Simulation summary

LaNi4Cu in P-6m2
functional: r2SCAN
La 5d PDOS at E_F (states/eV/La atom): 0.27
La 4f PDOS at E_F (states/eV/La atom): 0.042
Ni 3d PDOS at E_F (states/eV/Ni atom): 0.85
Cu 3d PDOS at E_F (states/eV/Cu atom): 0.11

SrMgSn in P63mc
functional: HSE06
calculated electronic band gap E_g with SOC included: 0.00 eV

CaHfAs2 in R-3m
functional: r2SCAN
real part of the dielectric constant at a wavelength of 633 nm: 4.9
ε_2 at 633 nm: 17

BaSn2Sb2 in R-3m
functional: r2SCAN+rVV10
DOS at the Fermi level: 0.009 per eV per atom